Calculated properties

[HSE06@PBE] ordered Ga0.5Al0.5As (P3m1, trigonal): calculated bandgap = 1.57 eV